Simulation summary

According to r²SCAN+rVV10, a bilayer of H-MoSeTe (Se-Mo-Te from the bottom) sliding from AbA BcB to AbA CaC stacking (sites lettered from the bottom, anions in capitals) has a lattice constant (fixed at the lone layer's) of 3.418 Å.